Formula & Space group & System & Method & Remark & Ground-state Bader charge of Se [e] \\
\hline
2H-WSe$_{2}$ & P6$_{3}$/mmc & substitutional Ti on the W site, 2H polytype, at the measured lattice, charge 0, atom: Se with 1 Ti at 2.52 Å and 2 W at 2.52 Å, 2.5 Å from the defect & DFT-r2SCAN & the ground state's spin is unsure & -0.63 \\